Q: What does PBEsol ΔSCF on HSE06 geometries give for an O atom (bonded to 2 Al at 1.84 to 1.99 Å, 1 Zr at 2.13 Å and 1 Hf at 2.25 Å; at the interface) in a stack of orthorhombic Hf0.5Zr0.5O2(100) slab supported on non-crystalline Al2O3 (remark: atoms' shifts narrowly missed their lab check; one small model of the interface; the alloy is an ordered stand-in)?
A: The O 1s BE shift (vs. mean line inside orthorhombic Hf0.5Zr0.5O2) is 0.91 eV, the initial-state part of the O 1s shift (relative to the mean line inside the orthorhombic Hf0.5Zr0.5O2) is 0.38 eV and the final-state (screening) part of the O 1s shift (relative to the mean line inside the orthorhombic Hf0.5Zr0.5O2) is 0.53 eV.

Task: estimate the a collision-limit estimate on ωB97M-V//PBE0-D3(BJ) result for the gas-phase reaction AsMe2 → AsMe + Me (remark: not checked against measurements).
Answer: log10 of an upper bound on the high-pressure rate constant in s⁻¹ at 200 °C -10.3, log10 of an upper bound on the high-pressure rate constant in s⁻¹ at 300 °C -5.5 and log10 of an upper bound on the high-pressure rate constant in s⁻¹ at 400 °C -2.1

Q: What does RPBE on rescaled r2SCAN geometries give for a freestanding 1.51-nm-diameter nanowire oriented along the [100] direction of Al in Fm-3m, no. 225 (45 atoms per repeat, 300 K, current along the wire) (remark: not checked against measurements)?
A: The ballistic conductance Gb is 25.2 G₀, the ballistic Landauer conductance per cross-sectional area G/A is 1.05 ×10¹⁵ S/m², the bulk-normalized ballistic conductance per area is 0.687 and the (σ/τ)/(σ/τ)_bulk at equal constant τ is 0.593.

Task: estimate the HSE06-D3(BJ) on r2SCAN+rVV10 geometries result for a 180°-twisted PtSe2 bilayer shifted halfway from AbC AcB to AbC BaC stacking (under a vertical pressure of 8 GPa, sites lettered from the bottom, anions in capitals) (remark: not checked against measurements; sensitive to the layer spacing, which this method didn't relax).
Answer: H − H(AbC AcB) 112.31 meV per unit cell